Task: estimate the r2SCAN meta-GGA result for AgAl4 (R-3m).
Answer: transport spin polarization (negative if minority spins dominate) 0.00 %, smallest unscreened plasma frequency for any polarisation direction 8.20 eV, maximum plasma frequency over all directions 8.47 eV, ρ0λ 9.1 10⁻¹⁶ Ω m², best-axis resistivity scaling figure of merit ρ0 × λ 8.6 10⁻¹⁶ Ω m² and ρλ along the worst axis 9.3 10⁻¹⁶ Ω m²

Task: estimate the r2SCAN meta-GGA result for Pt2Mo-type MoNi2 (Immm).
Answer: transport spin polarization (negative if minority spins dominate) 0.00 %, smallest unscreened plasma frequency for any polarisation direction 4.08 eV, maximum plasma frequency over all directions 6.95 eV, ρ0λ 8.3 10⁻¹⁶ Ω m², best-axis resistivity scaling figure of merit ρ0 × λ 5.6 10⁻¹⁶ Ω m² and ρλ along the worst axis 12.9 10⁻¹⁶ Ω m²

Q: What does r2SCAN meta-GGA give for the Ni-Ir compound Ni2Ir (Cmcm)?
A: The transport spin polarization (negative if minority spins dominate) is -4 %, the smallest unscreened plasma frequency for any polarisation direction is 3.82 eV, the maximum plasma frequency over all directions is 5.76 eV, the ρ0λ is 6.8 10⁻¹⁶ Ω m², the best-axis resistivity scaling figure of merit ρ0 × λ is 5.5 10⁻¹⁶ Ω m² and the ρλ along the worst axis is 10.3 10⁻¹⁶ Ω m².

Task: estimate the r2SCAN meta-GGA result for lacunar spinel GaTa4Se8.
Answer: transport spin polarization (negative if minority spins dominate) 0.00 %, smallest unscreened plasma frequency for any polarisation direction 1.28 eV, maximum plasma frequency over all directions 1.28 eV, ρ0λ 48.2 10⁻¹⁶ Ω m², best-axis resistivity scaling figure of merit ρ0 × λ 48.2 10⁻¹⁶ Ω m² and ρλ along the worst axis 48.2 10⁻¹⁶ Ω m²

Task: estimate the r2SCAN meta-GGA result for the titanium silicide Ti3Si (P6_3/mmc).
Answer: transport spin polarization (negative if minority spins dominate) 0.00 %, smallest unscreened plasma frequency for any polarisation direction 2.51 eV, maximum plasma frequency over all directions 3.38 eV, ρ0λ 15.9 10⁻¹⁶ Ω m², best-axis resistivity scaling figure of merit ρ0 × λ 11.7 10⁻¹⁶ Ω m² and ρλ along the worst axis 19.3 10⁻¹⁶ Ω m²

Q: What does r2SCAN meta-GGA give for the Li-Sr-Zn compound Li3Sr3Zn (Imm2)?
A: The transport spin polarization (negative if minority spins dominate) is 0.00 %, the smallest unscreened plasma frequency for any polarisation direction is 3.11 eV, the maximum plasma frequency over all directions is 3.74 eV, the ρ0λ is 21.7 10⁻¹⁶ Ω m², the best-axis resistivity scaling figure of merit ρ0 × λ is 18.4 10⁻¹⁶ Ω m² and the ρλ along the worst axis is 25.0 10⁻¹⁶ Ω m².

Q: What does r2SCAN meta-GGA give for ReRu3 (P63/mmc)?
A: The transport spin polarization (negative if minority spins dominate) is 0.00 %, the smallest unscreened plasma frequency for any polarisation direction is 5.11 eV, the maximum plasma frequency over all directions is 5.91 eV, the ρ0λ is 9.9 10⁻¹⁶ Ω m², the best-axis resistivity scaling figure of merit ρ0 × λ is 7.9 10⁻¹⁶ Ω m² and the ρλ along the worst axis is 11.4 10⁻¹⁶ Ω m².

Task: estimate the r²SCAN+rVV10 result for the titanium tantalum selenide TiTaSe (P4/nmm).
Answer: transport spin polarization (negative if minority spins dominate) 0.00 %, r.m.s. velocity on the Fermi surface 4.14 10⁵ m/s, smallest unscreened plasma frequency for any polarisation direction 1.14 eV, ρ0λ 17.7 10⁻¹⁶ Ω m², best-axis resistivity scaling figure of merit ρ0 × λ 12.4 10⁻¹⁶ Ω m² and ρλ along the worst axis 120.0 10⁻¹⁶ Ω m²

Q: What does r²SCAN+rVV10 give for the indium tin telluride InSn2Te3 (P-3m1)?
A: The transport spin polarization (negative if minority spins dominate) is 0.00 %, the r.m.s. velocity on the Fermi surface is 7.28 10⁵ m/s, the smallest unscreened plasma frequency for any polarisation direction is 3.67 eV, the ρ0λ is 26.2 10⁻¹⁶ Ω m², the best-axis resistivity scaling figure of merit ρ0 × λ is 23.2 10⁻¹⁶ Ω m² and the ρλ along the worst axis is 27.9 10⁻¹⁶ Ω m².

Q: What does r2SCAN meta-GGA give for Bi2Ta3S6 (P63/mcm)?
A: The transport spin polarization (negative if minority spins dominate) is 0.00 %, the smallest unscreened plasma frequency for any polarisation direction is 2.35 eV, the maximum plasma frequency over all directions is 2.54 eV, the ρ0λ is 35.8 10⁻¹⁶ Ω m², the best-axis resistivity scaling figure of merit ρ0 × λ is 30.3 10⁻¹⁶ Ω m² and the ρλ along the worst axis is 56.7 10⁻¹⁶ Ω m².

Q: What does r2SCAN meta-GGA give for Pd5InAl2 (I4/mmm)?
A: The transport spin polarization (negative if minority spins dominate) is 0.00 %, the smallest unscreened plasma frequency for any polarisation direction is 5.67 eV, the maximum plasma frequency over all directions is 6.71 eV, the ρ0λ is 11.2 10⁻¹⁶ Ω m², the best-axis resistivity scaling figure of merit ρ0 × λ is 9.4 10⁻¹⁶ Ω m² and the ρλ along the worst axis is 12.4 10⁻¹⁶ Ω m².

Q: What does r2SCAN meta-GGA give for the Ru-Zn compound RuZn (P4/nmm)?
A: The transport spin polarization (negative if minority spins dominate) is 0.00 %, the smallest unscreened plasma frequency for any polarisation direction is 3.25 eV, the maximum plasma frequency over all directions is 3.45 eV, the ρ0λ is 21.9 10⁻¹⁶ Ω m², the best-axis resistivity scaling figure of merit ρ0 × λ is 21.3 10⁻¹⁶ Ω m² and the ρλ along the worst axis is 23.1 10⁻¹⁶ Ω m².